Simulation summary

Q: What does GGA-PBE give for a 2D form of Pb2SSe (biaxial strain ε∥ = +0.5%)?
A: The total energy per atom referenced to zero strain is 0.396 meV/atom and the mean in-plane 2D stress (positive = tensile) is 0.273 N/m.

Q: What does CHGNet 0.3.0 (machine-learned potential) give for L21 AlFe2Mn ([110] axis strained uniaxially by +0.8%) (remark: not the ground state)?
A: The total energy per atom referenced to zero strain is 0.253 meV/atom and the uniaxial stress (tension positive) is 0.815 GPa.

Q: What does GGA-PBE give for SrRuO3 in I4/mcm (+3% uniaxial strain along [110], other dimensions held) (remark: doubtful)?
A: The total energy per atom referenced to zero strain is 8.657 meV/atom.

Task: estimate the GFN1-xTB (tight binding) result for rhombohedral Co3IrSi4 in R3 (+4.5% shear, axes [0001] and [1-100]).
Answer: total energy per atom referenced to zero strain 5.344 meV/atom and τ 3.095 GPa

Task: estimate the GGA-PBEsol result for ZrHf3O8 in C222 (+1% biaxial strain in the (010) plane).
Answer: total energy per atom referenced to zero strain 2.351 meV/atom and average in-plane stress (tensile positive) 2.870 GPa

Task: estimate the PET-OMat-S (machine-learned potential) result for orthorhombic NiSi in Pmmn (-2.25% [100] uniaxial strain, lateral dimensions fixed).
Answer: total energy per atom referenced to zero strain 4.157 meV/atom and uniaxial stress (tension positive) -5.236 GPa

Task: estimate the DFT-LDA result for LaAgO2 in R-3m (-1% uniaxial strain along [0001]).
Answer: total energy per atom referenced to zero strain 0.915 meV/atom and uniaxial stress (tension positive) -1.546 GPa

Task: estimate the PBE+D3(BJ) result for tetradymite-type Sb2SeTe2 in R-3m (-0.8% biaxial strain in the (0001) plane).
Answer: total energy per atom referenced to zero strain 0.973 meV/atom and average in-plane stress (tensile positive) -0.648 GPa

Task: estimate the PBE+D3(BJ) result for rhombohedral Mg2O6SiSn in R3 ([0001] axis strained uniaxially by +1.2%).
Answer: total energy per atom referenced to zero strain 1.132 meV/atom and uniaxial stress (tension positive) 2.936 GPa

Task: estimate the PET-MAD-S 1.6 (machine-learned potential) result for a sheet of NbW2S6 (-1.2% uniaxial strain along a shortest lattice vector).
Answer: total energy per atom referenced to zero strain 1.568 meV/atom and uniaxial stress as force per unit width (positive for tension) -1.399 N/m

Task: estimate the r²SCAN result for monoclinic Cd5HgSe3Te3 in Cm (+1% [100] uniaxial strain, lateral dimensions fixed).
Answer: total energy per atom referenced to zero strain 0.501 meV/atom and uniaxial stress (tension positive) 0.667 GPa

Task: estimate the PET-OMAD-S (machine-learned potential) result for a 2D form of MoS2Te2W (biaxial strain ε∥ = +4.8%).
Answer: total energy per atom referenced to zero strain 49.46 meV/atom and mean in-plane 2D stress (positive = tensile) 4.843 N/m

Task: estimate the SCAN result for Mg3ZnO4 in Pm-3m (+0.8% biaxial strain in the (001) plane).
Answer: total energy per atom referenced to zero strain 1.074 meV/atom and average in-plane stress (tensile positive) 2.624 GPa

Task: estimate the PET-OMat-S (machine-learned potential) result for rhombohedral S3Se2Zn5 in R3m ([1-100] axis strained uniaxially by -1.2%).
Answer: total energy per atom referenced to zero strain 0.795 meV/atom and uniaxial stress (tension positive) -0.993 GPa

Task: estimate the HSE03 result for Cu2InGaO4 in P-3m1 (+0.8% biaxial strain in the (10-10) plane) (remark: doubtful: it includes the strain energy of another functional's geometry).
Answer: total energy per atom referenced to zero strain 4.247 meV/atom

Task: estimate the MACE-MPA-0 (machine-learned potential) result for tetragonal rutile O2Sn (under biaxial strain of -0.8% in the (001) plane).
Answer: total energy per atom referenced to zero strain 1.336 meV/atom and average in-plane stress (tensile positive) -2.153 GPa

Task: estimate the MACE-MPA-0 (machine-learned potential) result for monoclinic AlGa2InO6 in Cm (under biaxial strain of -0.8% in the (001) plane).
Answer: total energy per atom referenced to zero strain 1.321 meV/atom and average in-plane stress (tensile positive) -2.302 GPa

Task: estimate the r2SCAN+D3(BJ) result for monoclinic CdMg2Se4Zn in Pm (+2% [100] uniaxial strain, lateral dimensions fixed).
Answer: total energy per atom referenced to zero strain 2.943 meV/atom and uniaxial stress (tension positive) 1.833 GPa

Task: estimate the PET-OMat-S (machine-learned potential) result for Ba2YCu3O8 in P4/mmm (-0.75% biaxial strain in the (100) plane).
Answer: total energy per atom referenced to zero strain 0.795 meV/atom and average in-plane stress (tensile positive) -1.315 GPa

Task: estimate the PET-OMAD-S (machine-learned potential) result for Cr3Ge in Pm-3n (-3% uniaxial strain along [110]).
Answer: total energy per atom referenced to zero strain 11.39 meV/atom and uniaxial stress (tension positive) -10.74 GPa

Q: What does GGA-PBE give for 4H-SZn ((0001)-plane biaxial strain: +3.6%, cell clamped out of plane)?
A: The total energy per atom referenced to zero strain is 24.20 meV/atom and the average in-plane stress (tensile positive) is 5.133 GPa.

Q: What does GGA-PBE give for InAlGa2N3P in Pm (-3% biaxial strain in the (001) plane, other dimensions held)?
A: The total energy per atom referenced to zero strain is 26.91 meV/atom and the average in-plane stress (tensile positive) is -10.44 GPa.

Task: estimate the PET-OMAD-S (machine-learned potential) result for rhombohedral CoMoNiSi3 in R3m ((0001)-plane biaxial strain: +1.6%, cell clamped out of plane).
Answer: total energy per atom referenced to zero strain 8.608 meV/atom and average in-plane stress (tensile positive) 5.953 GPa

Task: estimate the PET-OMat-S (machine-learned potential) result for a 2D form of CdCl4Zn (biaxial strain ε∥ = +2%).
Answer: total energy per atom referenced to zero strain 4.491 meV/atom and mean in-plane 2D stress (positive = tensile) 0.853 N/m